{"compound": "SnB2VO6", "space_group": "R-3, #148", "system": "-0.8% uniaxial strain along [0001]", "method": "HSE06", "remark": "doubtful: the k-points may have missed a band edge, or a crossing of bands", "calculated band gap [eV]": 2.1}
{"compound": "In4AlP2Sb3", "space_group": "C2, #5", "system": "+5.4% shear strain between [001] and [010]", "method": "HSE06", "calculated band gap [eV]": 0.9}